crystal  symmetry  case  functional  remark  result  experimental value
rhombohedral Al3In4P4As3  #160  -  PBEsol  -  mh* (harmonic average over directions) 0.213 mₑ  -
monoclinic C6H10O6  #5  external pressure of 6 GPa  r2SCAN  -  mh* (harmonic average over directions) 1.869 mₑ  -
tetragonal ZnPb2F6  #139  -  v2-sregTM  -  mh* (harmonic average over directions) 1.181 mₑ  -
cubic TiHfPb2O6  #225  -  PBEsol  -  mh* (harmonic average over directions) 0.440 mₑ  -
orthorhombic CHN  Imm2  -  rVV10  doubtful: it relaxed to a cell whose proportions differ from the given one's by over 8%  mh* (harmonic average over directions) 2.790 mₑ  -
orthorhombic Hf4Sr3BaO12  #38  -  LAK  doubtful  mh* (harmonic average over directions) 1.973 mₑ  -
γ-TeO2  P212121  +6.75% shear strain between [010] and [100]  r2SCAN  doubtful: two programs disagree under PBEsol  mh* (harmonic average over directions) 3.415 mₑ  -
chalcopyrite-type ZnSiP2  -  -  r2SCAN  -  mh* (harmonic average over directions) 0.293 mₑ  hole mass = 0.4 m_e
hexagonal NbNaO2  #187  -  r2SCAN  -  mh* (harmonic average over directions) 0.739 mₑ  -
rhombohedral Sn2ScNaO6  #146  -  TASK  -  mh* (harmonic average over directions) 3.606 mₑ  -
monoclinic IrN2  #14  biaxial ε∥ = -1.5%, (100) plane  PBEsol  -  mh* (harmonic average over directions) 0.424 mₑ; average in-plane normal stress (+ tensile, − compressive) -15.43 GPa  -
trigonal Zn3Hg2MgTe6  #156  -  mTASK  -  mh* (harmonic average over directions) 0.278 mₑ  -
wurtzite ZnO  #186  -  SCAN+rVV10  -  mh* (harmonic average over directions) 0.545 mₑ  hole mass = 0.59 m_e (wurtzite, single value)
rhombohedral Pb3MgSe2Te2  #160  -  LDA  -  mh* (harmonic average over directions) 0.164 mₑ  -
monoclinic AuCl3  #14  external pressure of 8 GPa  TM  -  mh* (harmonic average over directions) 1.015 mₑ  -
BeCdSnO4  I-4  -  HSE06  doubtful  mh* (harmonic average over directions) 2.108 mₑ  -